Q: What does GW (G0W0@r2SCAN) give for C2H3AgClN (space group P21/m)?
A: The theoretical band-gap energy is 5.68 eV.

Q: What does vdW-DF-C09 give for Cd3STe2 (space group Cmc2_1)?
A: The theoretical band-gap energy is 0.86 eV.

Task: estimate the DFT-r2SCAN result for MgTe4V2 (space group C2/m) (remark: doubtful: the gap is so narrow that the bands may be crossed or inverted).
Answer: theoretical band-gap energy 0.12 eV

Q: What does DFT-HSE06 give for Br2Li5N (space group Immm) (+2.25% shear strain between [010] and [100])?
A: The theoretical band-gap energy is 3.36 eV.